| formula | case | theory | shortest nonbonded distance from adsorbate H to surface O [Å] | largest change in C-H bond length on adsorption [Å] |
|---|---|---|---|---|
| CH4 adsorbed on α-cristobalite SiO2(101) with 4.9 F per nm² | coverage 0.61 per nm², intact | r2SCAN+rVV10 | 2.76 | 0.001 |